DFT results

r2SCAN on r2SCAN+rVV10 geometries gives intact adsorbed CF3COOH on silicon (100) surface (2×1) whose dimers each carry one hydrogen atom and one OH group, with all the groups on the same side of the row (at a coverage of 0.85/nm²) (remark: the surface is metastable, as it has a lower form; at best metastable, as a reacted form is lower) a ΔE_vac relative to the adsorbate-free surface of 0.34 eV.

r2SCAN on r2SCAN+rVV10 geometries predicts that reacted Ga2Cl6 (split into 2 × Cl3Ga (on O)) on hydroxylated α-Al2O3(0001) slab carrying 15.3 bridging OH groups per square nanometer of surface (at a coverage of 0.73/nm²) (remark: other products may be lower) has a ΔE_vac relative to the adsorbate-free surface of 1.92 eV.

r2SCAN on r2SCAN+rVV10 geometries predicts that intact adsorbed EtOH on bare (010)-oriented β-Ga2O3 surface (at a coverage of 0.73/nm²) (remark: the surface is metastable, as it has a lower form) has a ΔE_vac relative to the adsorbate-free surface of -0.63 eV.

r2SCAN on r2SCAN+rVV10 geometries gives the adsorbed product of the step Si-H* + SiH(NMe2)3 → Si-SiH(NMe2)2* + HNMe2 on Si0.5Ge0.5(100)-(2×1):H with one H per dimer atom (at a coverage of 0.82/nm²) (remark: one random arrangement of the alloy; the product may have lower forms) a ΔE_vac relative to the adsorbate-free surface of -0.43 eV.

r2SCAN on r2SCAN+rVV10 geometries predicts that intact adsorbed SiMe3Cl on clean GaN(10-10) (at a coverage of 1.01/nm²) (remark: at best metastable, as a reacted form is lower) has a ΔE_vac relative to the adsorbate-free surface of -1.10 eV.

r2SCAN on r2SCAN+rVV10 geometries gives intact adsorbed SiMe3(OMe) on hydroxylated monoclinic ZrO2(-111), with 4.5 bridging OH per nm² (coverage 0.75 per nm²) (remark: a bond of the surface opens) a ΔE_vac relative to the adsorbate-free surface of -0.44 eV.

r2SCAN on r2SCAN+rVV10 geometries gives intact adsorbed Hf(MeCp)2Me(OMe) on β-Si3N4(0001) termination carrying 6.0 NH2 + 6.0 NH per nm² (at a coverage of 0.67/nm²) a ΔE_vac relative to the adsorbate-free surface of 0.41 eV.

r2SCAN on r2SCAN+rVV10 geometries predicts that the adsorbed product of the step O-H* + SiCl4 → O-SiCl3* + HCl on hydroxylated wurtzite ZnO(10-10) with 3.0 on-top OH, 3.0 μ-OH and 3.0 H2O per square nanometre (at a coverage of 0.75/nm²) (remark: the product may have lower forms) has a ΔE_vac relative to the adsorbate-free surface of 0.42 eV.